Calculated properties

PBE run on ordered CuGa0.5Al0.5O2 (P2/m, #10), P = 5 GPa finished: lattice parameter a = 5.058 Å, b = 2.911 Å, c = 5.957 Å, theoretical density = 5.681 g/cm^3, average nearest-neighbour interatomic distance = 1.884 Å, d_min(O–first shell) = 1.860 Å
PBEsol run on Hf2ZrNbO8 (Pmm2), -1.2% uniaxial strain along [001] finished: maximum first-shell bond length around zirconium = 2.077 Å, average lateral strain = 0.149 %
SevenNet-l3i5 (machine-learned potential) run on ZnNaCO3F (P-6m2, #187) finished: formation enthalpy = -1.73 eV per atom
CHGNet 0.3.0 (machine-learned potential) run on Al3Hf3C5 (P63/mmc, #194), (0001) in-plane biaxial strain of -2% finished: E_strain = 9.191 meV atom⁻¹, average in-plane stress (tensile positive) = -6.616 GPa